Simulation summary

r²SCAN predicts that interstitial H near the interfaces of the HfO$_2$/SiO$_2$ stack on Si(110) (0.6 Å into the Si from interface 1, the upper (110) face of Si against SiO2, bonded to 1 Si at charge +1, bonded to 1 Si at charge -1) (remark: one site in one model; its depth differs with its charge; the same calculation in HSE06 missed its lab check) has a Fermi energy relative to the Si VBM at which charge states +1 and -1 are equally stable of 0.68 eV.

HSE gives a Si vacancy plus 2 H atoms near the interface of HfO$_2$ on an Si(001) substrate (3.1 Å into the Si from interface 1, the upper (001) face of Si against HfO2) (remark: one site in one model; one charge is only metastable; the passivant doesn't stay bonded at the defect; includes a wider rearrangement of the stack; its depth differs with its charge; this method missed its lab check) a Fermi energy relative to the Si VBM at which charge states +2 and +1 are equally stable of -0.35 eV.

r²SCAN gives O interstitial near the Si(001) interface with Si$_2$N$_2$O (1.8 Å into the Si from interface 2, bonded to 2 Si at charge 0, bonded to 2 Si at charge -2) (remark: one site in one model; one charge is only metastable; the same calculation in HSE06 missed its lab check) a Fermi energy relative to the Si VBM at which charge states 0 and -1 are equally stable of 3.23 eV and a Fermi energy relative to the Si VBM at which charge states 0 and -2 are equally stable of 1.85 eV.

r²SCAN predicts that a Si vacancy near the interface of nitrided SiO2 on Si(110) (2.7 Å into the Si from interface 1, at a site bonded to 4 Si) (remark: one site in one model; one charge is only metastable; the defect moves or rebonds away from this site; includes a wider rearrangement of the stack; its rebonding leaves an atom further out short of a bond; the same calculation in HSE06 missed its lab check) has a Fermi energy relative to the Si VBM at which charge states 0 and -1 are equally stable of 0.87 eV.

HISS gives interstitial N near the interface of Si4O5N2 on Si(001) (1.5 Å into the Si from interface 2, bonded to 3 Si at charge +1, bonded to 2 Si at charge -1) (remark: one site in one model; includes a wider rearrangement of the stack; its rebonding leaves an atom further out short of a bond; the defect moves or rebonds away from this site; the same calculation in HSE06 missed its lab check) a Fermi energy relative to the Si VBM at which charge states +1 and 0 are equally stable of 0.80 eV.